At the DFT (PBE) level, the (100) surface of CsNa2BO3 in Pmmn (11.7 Å film) shows a conduction band minimum below the vacuum level of 1.78 eV.